Calculated properties

Compound & Space group & Method & Log moment slope with log volume & Hydrostatic bulk modulus [GPa] \\
\hline
MgGa2V3O8 & C2/m, no. 12 & r2SCAN+U & 0.24 & 200 \\
Y4NiTe3 & Cmmm, no. 65 & r2SCAN+rVV10 & 0.88 & 62.9 \\